First-principles data

| Compound | Symmetry | Functional | ΔE<sub>f</sub> [eV per atom] |
|---|---|---|---|
| MgHf4SnC2 | P-6m2 | r2SCAN | -0.7 |